Calculated properties

cubic MgTaNi₂ (space group Fm3̄m), with the lattice vectors of MgTaRu₂ / DFT-r2SCAN / density of states within about 0.2 eV of the Fermi energy: 0.876 states/eV per atom / Fermi-surface average of vF: 3.320 10⁵ m/s / maximum local spin moment: 0.001 μB